Computed values

Al(N(CH3)2)F2 adsorbed on Al/Co-terminated CoAl(110) | rev-vdW-DF2 | max. Al-F bond length (adsorbate): 1.82 angstrom